Computed values

Q: What does r2SCAN meta-GGA give for a configurationally random alloy of Bi<sub>0.5</sub>Lu<sub>1.5</sub>Sn<sub>2</sub>O<sub>7</sub> [Fd-3m]?
A: The alloy formation energy relative to the end members is -0.4 meV per atom, the regular-solution interaction parameter is -0.013 eV per shared site, the theoretical density is 8.49 g/cm³ and the excess volume relative to Vegard's law is 0.2 %.

Q: What does r²SCAN+U give for a configurationally random alloy of Mg<sub>0.25</sub>Ni<sub>0.75</sub>PdF<sub>6</sub> [R-3]?
A: The alloy formation energy relative to the end members is 0.2 meV per atom, the regular-solution interaction parameter is 0.011 eV per shared site, the spin magnetisation per atom is 0.19 μ_B/atom, the theoretical density is 4.77 g/cm³ and the excess volume relative to Vegard's law is -0.1 %.

Task: estimate the r2SCAN meta-GGA result for a random alloy of CuIn0.125B0.875Se2 [I-42d].
Answer: alloy formation energy relative to the end members 32.8 meV per atom, regular-solution interaction parameter 1.200 eV per shared site, theoretical density 5.73 g/cm³ and excess volume relative to Vegard's law 0.1 %

Task: estimate the r2SCAN meta-GGA result for a configurationally random alloy of Ca<sub>0.65</sub>Ba<sub>0.35</sub>WO<sub>4</sub> [C2/c].
Answer: alloy formation energy relative to the end members 23.1 meV per atom, regular-solution interaction parameter 0.609 eV per shared site, theoretical density 6.23 g/cm³ and excess volume relative to Vegard's law 0.3 %

Q: What does r2SCAN meta-GGA give for a configurationally random alloy of Pd<sub>3</sub>Si<sub>0.5</sub>P<sub>0.5</sub> [Pnma]?
A: The alloy formation energy relative to the end members is -1.2 meV per atom, the regular-solution interaction parameter is -0.020 eV per shared site, the theoretical density is 9.92 g/cm³ and the excess volume relative to Vegard's law is 0.1 %.

Task: estimate the r2SCAN meta-GGA result for a configurationally random alloy of Au<sub>0.75</sub>Nb<sub>0.25</sub> [Im-3m] (remark: The cell didn't keep the structure that is given, since it was strained by 20%, so its values are those of a distorted form).
Answer: alloy formation energy relative to the end members -56.0 meV per atom, regular-solution interaction parameter -0.299 eV per shared site, theoretical density 16.14 g/cm³ and excess volume relative to Vegard's law 7.7 %

Q: What does r²SCAN+rVV10 give for a random alloy of In0.5Ca0.5Te [Fm-3m]?
A: The alloy formation energy relative to the end members is 68.2 meV per atom, the regular-solution interaction parameter is 0.545 eV per shared site, the theoretical density is 5.46 g/cm³ and the excess volume relative to Vegard's law is 1.3 %.

Task: estimate the r2SCAN meta-GGA result for a configurationally random alloy of V<sub>0.125</sub>Hf<sub>0.875</sub>O<sub>2</sub> [P2<sub>1</sub>/c].
Answer: alloy formation energy relative to the end members 23.3 meV per atom, regular-solution interaction parameter 0.639 eV per shared site, spin magnetisation per atom 0.04 μ_B/atom, theoretical density 9.54 g/cm³ and excess volume relative to Vegard's law 0.7 %

Q: What does r2SCAN meta-GGA give for a configurationally random alloy of Ga<sub>0.754</sub>Al<sub>0.246</sub>P [F-43m]?
A: The alloy formation energy relative to the end members is 2.1 meV per atom, the regular-solution interaction parameter is 0.023 eV per shared site, the theoretical density is 3.68 g/cm³ and the excess volume relative to Vegard's law is 0.0 %.

Q: What does r²SCAN+U give for a random alloy of Ta2V0.667Mg0.333O6 [P42/mnm]?
A: The alloy formation energy relative to the end members is 0.1 meV per atom, the regular-solution interaction parameter is 0.005 eV per shared site, the spin magnetisation per atom is 0.00 μ_B/atom, the theoretical density is 8.00 g/cm³ and the excess volume relative to Vegard's law is 0.0 %.

Task: estimate the r²SCAN+rVV10 result for a random alloy of La2Sb0.25Bi0.75 [I4/mmm].
Answer: alloy formation energy relative to the end members 0.3 meV per atom, regular-solution interaction parameter 0.004 eV per shared site, spin magnetisation per atom 0.31 μ_B/atom, theoretical density 7.67 g/cm³ and excess volume relative to Vegard's law 0.2 %

Q: What does r²SCAN+U give for a random alloy of Y2MoTiO7 [I41/a]?
A: The alloy formation energy relative to the end members is 5.9 meV per atom, the regular-solution interaction parameter is 0.130 eV per shared site, the spin magnetisation per atom is 0.18 μ_B/atom, the theoretical density is 5.42 g/cm³ and the excess volume relative to Vegard's law is 0.1 %.

Task: estimate the r2SCAN meta-GGA result for a configurationally random alloy of Hf<sub>1.524</sub>Ti<sub>0.476</sub>Cu [I4/mmm].
Answer: alloy formation energy relative to the end members 17.5 meV per atom, regular-solution interaction parameter 0.145 eV per shared site, theoretical density 11.16 g/cm³ and excess volume relative to Vegard's law 0.4 %

Q: What does r²SCAN+U give for a configurationally random alloy of Sr<sub>0.125</sub>Ca<sub>0.875</sub>V<sub>4</sub>O<sub>9</sub> [P4/n]?
A: The alloy formation energy relative to the end members is 0.7 meV per atom, the regular-solution interaction parameter is 0.095 eV per shared site, the spin magnetisation per atom is 0.00 μ_B/atom, the theoretical density is 3.76 g/cm³ and the excess volume relative to Vegard's law is -0.3 %.

Q: What does r2SCAN meta-GGA give for a configurationally random alloy of Ir<sub>0.25</sub>Pd<sub>0.75</sub>Si [Pnma]?
A: The alloy formation energy relative to the end members is -30.8 meV per atom, the regular-solution interaction parameter is -0.328 eV per shared site, the theoretical density is 8.88 g/cm³ and the excess volume relative to Vegard's law is -0.1 %.

Q: What does r²SCAN+rVV10 give for a random alloy of Hg0.733Ti0.267Se [F-43m] (remark: The cell didn't keep the structure that is given, since its atoms moved up to 1.5 Å from their sites, so its values are those of a distorted form)?
A: The alloy formation energy relative to the end members is -26.7 meV per atom, the regular-solution interaction parameter is -0.274 eV per shared site, the spin magnetisation per atom is 0.18 μ_B/atom, the theoretical density is 7.14 g/cm³ and the excess volume relative to Vegard's law is -0.8 %.